{"compound": "trigonal lithium aluminum oxide", "space_group": "P3m1", "system": "lead atom occupying an aluminum lattice site (Pb_Al), 1 out of 9", "method": "DFT (PBEsol)", "a-axis length [angstrom]": 3.072, "unit-cell parameter c [angstrom]": 5.218, "average bond length at the dopant site (4 nearest neighbors) [angstrom]": 2.488, "relative change in volume per atom [%]": 7.104}